Calculations on Rh (110) (Fm-3m) on ZnS (110) (F-43m) with r2SCAN+rVV10 yield a shortest nearest-neighbour distance across the interface of 2.21 Å and an interfacial dipole shift of -0.380 eV.